Within PBEsol against the same mixture, the iron scandium aluminum oxide Fe<sub>2</sub>Sc<sub>3</sub>Al<sub>3</sub>O<sub>12</sub> (Ia-3d, #230) (compare: mixture) is found to have a ΔE vs. competing-phase mixture (PBEsol) of 129 meV per atom.
Within r²SCANh, the cesium lutetium oxide CsLu<sub>3</sub>O<sub>5</sub> (Pnma, #62) is found to have a calculated bandgap of 5.0 eV.
Within PBE, SmTl intermetallic (P4/mmm, #123) is found to have an enthalpy of formation of -0.4 eV/atom.
Within r2SCAN, the manganese arsenide MnAs (I4/mmm, #139) is found to have a magnetization M of 0.0 μB/atom. Experimentally, MnAs (phase not stated) has a saturation moment per atom of 1.7 μB (saturation moment at 0 K).
monoclinic YO(OH) was studied in r2SCAN, where its enthalpy of formation equals -2.9 eV/atom.
Within HSE06, BeSiO<sub>3</sub> (I-42d, #122) is found to have a magnetization M of 0.0 μB/atom.
the gold scandium selenide AuScSe<sub>2</sub> (R-3m, #166) was studied in r²SCAN+rVV10, where its compression modulus equals 61 GPa.
Within r2SCAN, LaTi<sub>2</sub>PtAl<sub>5</sub> intermetallic (I4mm, #107) is found to have a mass density of 5.67 g/cm^3, an energy above the convex hull of competing phases of 38 meV per atom, an atomization energy per atom of 4.78 eV/atom and a total density of states (TDOS) at E<sub>F</sub> of 0.49 per eV per atom.